monoclinic C$_{18}$H$_{16}$N$_2$ (space group P2$_1$/c, no. 14) by r2SCAN+rVV10 -> mean Bader charge (C) 0.10 e, mean Bader charge (H) 0.05 e, mean Bader charge (N) -1.35 e
rhombohedral Cs$_2$RuTe$_3$O$_{12}$ (space group R$\bar{3}$m, no. 166) by r2SCAN shifted to the HSE06 gap -> refractive index at 589 nm (across c) 2.18, refractive index at 589 nm (along c) 2.61
Ti$_5$Si$_2$C$_3$ MAX phase by r2SCAN (remark: metallic, and in good metals electrons carry most of the heat) -> electronic thermal conductivity by Wiedemann Franz at 300 K (PBEsol) 47 W/(m K), bulk over shear modulus 1.31, longitudinal sound speed 9.17 km/s, transverse sound speed 5.64 km/s, mean sound speed 6.23 km/s, Debye temperature 802 K, minimum lattice thermal conductivity 2.1 W/(m K)
orthorhombic Sc$_6$Ir$_5$Cu (space group Cmmm, no. 65) by r2SCAN -> computed band gap with spin-orbit coupling 0.00 eV
tetragonal Tl$_4$SnS$_3$ (space group P4/ncc, no. 130) by r2SCAN+rVV10 -> electron density of states mass 0.35 m_e, effective density of conduction states at 300 K 5.2e+18 per cm³, distance to the next conduction band 0.00 eV, hole mass 0.52 m_e, hole density of states mass 0.56 m_e, effective density of valence states at 300 K 1e+19 per cm³
trigonal PtTi$_2$Te$_6$ (space group P$\bar{3}$1m, no. 162) by r2SCAN+rVV10 -> resistivity times mean free path along worst axis 684 ×10⁻¹⁶ Ω m²
tetragonal Zr$_{12}$AlSn$_3$ (space group P4/mmm, no. 123) by r2SCAN -> absorption of a small sphere in water (400 to 700 nm) 15 μm²/μm³, absorption of a small sphere in water (700 to 1350 nm) 4.6 μm²/μm³
monoclinic KEuPSe$_4$ (space group P2$_1$/m, no. 11) by r2SCAN+rVV10 -> electron effective mass 1.10 electron masses